We ran HSE06 on a defect pair of Mg on the Al site and O on the N site in wurtzite AlN [P63mc, hexagonal] (charge +1, spin 1/2, about Cs symmetry, nucleus: Al with 4 N at 1.87 to 1.91 Å, 1.91 Å from the atom with the most spin, mean of 2 alike) (remark: the isotropic part lacks core polarization) and found that its smallest-magnitude principal value of the ²⁷Al hyperfine tensor is -23.8 MHz, its aluminum-27 A-tensor principal value ranked second by magnitude is -26.2 MHz and its ²⁷Al principal hyperfine constant A_ii (largest in magnitude) is -27.1 MHz. We ran HSE06 on a defect pair of Ca on the Al site and Si on the Al site in alpha-Al2O3 (charge +1, spin 1/2, about C1 symmetry, nucleus: Al with 6 O at 1.80 to 2.01 Å, 2.0 Å from the atom with the most spin) (remark: the isotropic part lacks core polarization) and found that its smallest-magnitude principal value of the ²⁷Al hyperfine tensor is -13.7 MHz, its aluminum-27 A-tensor principal value ranked second by magnitude is -14.8 MHz and its ²⁷Al principal hyperfine constant A_ii (largest in magnitude) is -15.9 MHz. We ran HSE06 on a defect pair of Al on the Si site and a Si antisite on the C site in 4H-SiC [P63mc, hexagonal] (4H polytype, charge 0, spin 1/2, on the quasi-cubic site of C and the quasi-cubic site of Si, about C3v symmetry, nucleus: Al with 3 C at 1.93 Å and 1 Si at 2.36 Å, part of the defect, 2.36 Å from the atom with the most spin) (remark: the isotropic part lacks core polarization) and found that its smallest-magnitude principal value of the ²⁷Al hyperfine tensor is 14.8 MHz, its aluminum-27 A-tensor principal value ranked second by magnitude is -39.4 MHz and its ²⁷Al principal hyperfine constant A_ii (largest in magnitude) is -39.4 MHz.